First-principles data

[r2SCAN] tetragonal Rh5CuGa4 (P4/mmm, No. 123): formation energy per atom = -0.6 eV atom⁻¹
[r2SCAN+U] orthorhombic Ag2CoF4 (Pbca, No. 61): formation energy per atom = -1.7 eV atom⁻¹
[r2SCAN] hexagonal SmCuSn (P6_3/mmc, No. 194): position of the reflectivity dip = 460 nm, reflectance at the local minimum of the reflection spectrum = 32 %
[r2SCAN] La6Rh3C (P21/c): ħω_p = 1.95 eV, square root of the mean-square Fermi velocity = 2.41 ×10⁵ m/s, λ × ρ0 = 32.9 ×10⁻¹⁶ Ω m², ħω_p,min = 1.75 eV, highest plasma frequency ωp in any direction = 2.23 eV, product of bulk resistivity and mean free path (ρ0λ) along the optimal axis = 25.8 ×10⁻¹⁶ Ω m²